Computed values

Formula	System	Theory	Remark	Result
ferroelectric LN	Ru$_{Li}$	r²SCAN	the spin is unsure	unpaired-electron count n$_{unp}$ at a net charge of +7 0.0; unpaired-electron count n$_{unp}$ at a net charge of +6 1; unpaired-electron count n$_{unp}$ at a net charge of +5 2; unpaired-electron count n$_{unp}$ at a net charge of +4 3; unpaired-electron count n$_{unp}$ at a net charge of +3 2; unpaired-electron count n$_{unp}$ at a net charge of +2 1
clean Si(001)-(2×1) surface with a nearby Ga atom in the nearest equivalent top site without a bond to the reaction site	reaction SiH3CH3(g) → SiH2CH3* + H* (dissociative adsorption) at the two atoms of one dimer (bare Si and bare Si), 2.36 nm² simulation cell	transition-state theory on HSE06-D3(BJ)//r2SCAN+rVV10	r2SCAN+rVV10 missed its lab check on barriers	log10 r (r in s⁻¹ per free site), from the gas phase at 1 Torr and 400 °C 3.8; log10 r (r in s⁻¹ per free site), from the gas phase at 1 Torr and 600 °C 3.4; log10 r (r in s⁻¹ per free site), from the gas phase at 1 Torr and 800 °C 3.1; log10 r (r in s⁻¹ per free site), from the gas phase at 1 Torr and 1000 °C 3.0; log10 k$_{ads}$→TS (k in s⁻¹) at 400 °C 10.1; log10 k$_{ads}$→TS (k in s⁻¹) at 600 °C 10.5
a-InGaZnO (In:Ga:Zn = 1:4:1)	O atom (bonded to 2 Ga and 1 Zn at 1.85 to 1.94 Å), sample 2, generated by quenching, no defect introduced	r²SCAN	such values missed their lab check; a learned potential made the glass	NQCC C_Q for ¹⁷O 4.22 MHz; EFG asymmetry parameter η 0.50
gas-phase dissociative ionization e⁻ + Al(OMe) → Al⁺ + OCH3 + 2 e⁻	-	CCSD(T)//ωB97X-D3(BJ)	not checked against measurements	thermochemical threshold at 0 K 11.06 eV
hydroxylated monoclinic HfO2(-111), with 2.3 terminal OH and 2.3 bridging OH per nm²	C atom (bonded to O and Mo; one of 5 alike) of intact adsorbed Mo(CO)6, coverage 0.76 per nm²	PBEsol ΔSCF on r2SCAN+rVV10 geometries	not checked against measurements; a bond of the surface opens	core-level C 1s binding-energy shift (relative to C bonded to O and Mo in gaseous hexacarbonylmolybdenum) -1.76 eV
silanol-terminated α-quartz SiO$_2$(0001) slab (geminal SiOH: 9.7 nm⁻²)	C atom (in C12H31N4W; bonded to N and 3 C; one of 2 alike) of reacted W(NtBu)2(NMe2)2 (turned into C12H31N4W (with H from the slab, on O)), θ = 0.70 nm⁻²	HSE06 ΔSCF on r2SCAN+rVV10 geometries	its lab check passed, but had no case like this; other products may be lower	C 1s XPS peak position on a binding-energy scale zeroed at the adsorbate-free surface's vacuum level and calibrated with one measured line 291.38 eV
gas-phase reaction Zr(NMe2)4(CO) → Zr(NMe2)4 + CO	-	PBE0-D3(BJ)	not checked against measurements	enthalpy of bond dissociation at 298 K 19.5 kJ/mol; ΔS(298 K, 1 bar) for the reaction 146 J/(mol K)
Cl⁻ + TiFCl⁺ ion-pair channel of gas-phase TiFCl$_2$ under electron impact	-	CCSD(T)//ωB97X-D3(BJ)	not checked against measurements	thermochemical threshold at 0 K 9.23 eV
the aqueous cleavage of the Si-N bond of Si(OSiH3)2(OH)-NHSiH3 (a cluster model of silicon oxynitride) by OH⁻	3 further explicit waters, etchant at 1 mol/L, associative path	r2SCAN-D4/SMD//B3LYP-D4	this method missed its lab check; in ωB97M-V/SMD it lies below a neighboring minimum, so is no barrier from that side	Gibbs free energy of TS3 (Si-N bond cleavage and H transfer) relative to the separated reactants at 25 °C 15.6 kJ/mol
a-Al$_2$O$_3$ (7.2 OH/nm²)	Mo(CO)6 adsorbed on a full inhibitor layer of benzotriazole (bound by benzotriazole + OH* → C6H4N3* + H2O; 3.6 per nm²), 1.11 nm² periodic slab model	transition-state theory on HSE06-D3(BJ)//r2SCAN+rVV10	not checked against measurements; one patch of a glass that a learned potential made; the slab has a lower form; with estimated vibrations	Arrhenius activation energy of molecular desorption at 250 °C 0.53 eV; base-10 logarithm of the rate constant for desorption of the intact molecule in s⁻¹ at 150 °C 10.1; base-10 logarithm of the rate constant for desorption of the intact molecule in s⁻¹ at 250 °C 11.3; base-10 logarithm of the rate constant for desorption of the intact molecule in s⁻¹ at 350 °C 12.1
p(2×2)-O/Ir(111) (0.25 ML, fcc hollow)	surface Ir atom (bonded to 9 Ir, and to Br of the adsorbate; 1.2 Å below the adsorbate-free surface's top heavy atom; one of 2 alike) beside reacted HBr (split into Br (on Ir) and H (on O)), θ = 0.98 nm⁻²	r2SCAN+rVV10	other products may be lower	min. Ir-Ir bond distance 2.68 angstrom; upper end of the Ir–Ir bond-length range 2.80 angstrom; d(Ir–Br_ads) 2.57 angstrom
isolated neutral Cd–Cs atom pair	ΔE = E$_{pair}$ − ΣE_atom, lowest electronic state identified	scalar-relativistic LDA	not checked against measurements	pair potential V(r) at r = 0.35 Å 9526.1 eV; pair potential V(r) at r = 0.4 Å 6650.7 eV; pair potential V(r) at r = 0.45 Å 4808.2 eV; pair potential V(r) at r = 0.5 Å 3552.7 eV; pair potential V(r) at r = 0.6 Å 1996.8 eV; pair potential V(r) at r = 0.7 Å 1169.3 eV
perovskite-type BaTiO$_3$	(001) film at +1% biaxial strain, space group Amm2	r2SCAN+rVV10	not checked against measurements	oxygen character of the valence-band-edge states 0.99; fractional contribution of titanium to the conduction band edge 0.92; fractional contribution of oxygen to the conduction band edge 0.07
bare (100) face of TiN	reaction MoO2Cl2 → MoO2Cl* + Cl* at a full inhibitor layer of diethyl sulfide (bound by Et2S → C2H5S* + C2H5*; 2.2 per nm²), less one molecule per cell,, at a gas pressure of 10 Pa, in a 1.78 nm² simulation cell	transition-state theory on rev-vdW-DF2//r2SCAN+rVV10	not checked against measurements; from a constrained structure, not a true saddle; the product can fall back, so it assumes a further step that takes 1 s; with estimated vibrations	log10 of the site-normalised net rate (s⁻¹) at 250 °C, parallel reactions not considered -4.7; log10 of the site-normalised net rate (s⁻¹) at 400 °C, parallel reactions not considered -3.5; log10 of the site-normalised net rate (s⁻¹) at 550 °C, parallel reactions not considered -2.6
Si-O bond breaking by H$_3$PO$_4$(aq) in SiO$_2$ modeled as a SiF$_3$-OSi(OH)$_3$ cluster	with 3 extra explicit water molecules and 1 M etchant, via an associative route	LC-ωPBE-D3(BJ)/SMD//B3LYP-D4	this method missed its lab check; in ωB97M-V/SMD it lies below a neighboring minimum, so is no barrier from that side	ΔG(separated reactants → H-transfer TS3) at 25 °C 14.0 kJ/mol
AlMeCl2 adsorbed on bare W(110)	coverage 0.88 per nm², intact	r2SCAN+rVV10	at best metastable, as a reacted form is lower in r2SCAN+rVV10	net atoms-in-molecules (Bader) charge on the adsorbate -0.16 e; change in work function on adsorption (ΔΦ) -0.19 eV
gaseous YS⁺	cation of: yttrium monosulfide	ωB97M-V//ωB97X-D3(BJ)	-	ground-state multiplicity 1
stack of monoclinic HfO2(010) between TiN(001) electrodes with 7.5 more O per nm²	interface number 1	HSE	one small model of the interface; this method failed its lab check	Φ$_{Bn}$ = E$_C$(oxide) − E$_F$(metal) 2.23 eV
gaseous NbO(OH)3⁺	doublet, cation of: trihydroxooxoniobium	ωB97X-D3(BJ)	-	minimum Hirshfeld spin population on an OH ligand -0.01; highest hydroxo-ligand spin population (Hirshfeld) 0.04
a-InGaZnO (In:Ga:Zn = 10:1:1)	In atom (bonded to 5 O; 3.24 Å from the defect) at an O vacancy holding two H (charge +2; as one H on metal and a hydroxyl; the missing O was bonded to 4 In; nearest metals In at 2.1 Å, In at 2.2 Å, In at 2.3 Å, In at 2.3 Å and In at 3.4 Å)	r²SCAN	not checked against measurements; a learned potential made the glass; without the cell's charged background, about 0.2 eV higher per unit of positive charge; with the core hole its sign may differ	In 1s binding energy shift without final-state effects, relative to the In average in the defect-free film 0.37 eV; initial-state In 1s core-level shift (CLS) from the same atom's binding energy in the pristine structure 0.06 eV
a-Si$_3$N$_4$ with 4.3 NH$_2$/nm² and 4.3 NH/nm²	MoCl5 adsorbed on a full inhibitor layer of acetylacetone (enol) (bound by Hacac + NH2* → C5H7O2* + NH3; 3.4 per nm²), less one molecule per cell,, 1.16 nm² periodic slab model	r2SCAN+rVV10	one patch of a glass that a learned potential made; the slab has a lower form	d$_{min}$(Mo_molecule–O_inhibitor) 2.02 angstrom; h(Mo) of the precursor above the uppermost heavy atom of the unperturbed layer 1.2 angstrom; net molecular charge in the adsorbed state (Bader partitioning) -0.25 e
the gas-phase insertion SiHCl3 + SiH2 → SiH2ClSiHCl2	-	transition-state theory with Eckart tunneling on ωB97M-V//ωB97X-D3(BJ)	this method missed its lab check on rates; overstated, as the saddle lies below the reactants; may be far slower at low pressure	log10 of the ratio of reaction rate to collision rate at 100 °C in the high-pressure limit -2.4; log10 of the ratio of reaction rate to collision rate at 200 °C in the high-pressure limit -2.8; log10 of the ratio of reaction rate to collision rate at 300 °C in the high-pressure limit -3.0; log10 of the ratio of reaction rate to collision rate at 400 °C in the high-pressure limit -3.2
single Al adatom on the Lu-terminated (100) surface of C15-Al$_2$Lu	without reconstruction, thermodynamically most stable termination	RPBE	the same calculation in r2SCAN missed its lab check on pure metals' adatoms; this ideal face wouldn't be stable in equilibrium	migration energy along the slower of two perpendicular surface directions 0.90 eV; activation energy for migration along the faster of two orthogonal surface axes 0.80 eV
4H-silicon carbide	Y$_{C}$, polytype 4H, site C(k), defect charge +3, Y off-site after relaxation, similar to interstitial + adjacent vacancy, free-carrier scattering excluded, 1E20 defects/cm3	HSE06 (partly with r2SCAN force constants) + T-matrix and Boltzmann transport	the same calculation in r2SCAN missed its lab check on dopants that give free carriers; the defect's scattering is probably a little low; from a small supercell, whose images affect the defect strongly	average phonon-defect scattering rate at 2 THz 1.3 ns⁻¹; average phonon-defect scattering rate at 3 THz 16 ns⁻¹; average phonon-defect scattering rate at 4 THz 340 ns⁻¹; average phonon-defect scattering rate at 6 THz 210 ns⁻¹; average phonon-defect scattering rate at 8 THz 240 ns⁻¹; average phonon-defect scattering rate at 12 THz 250 ns⁻¹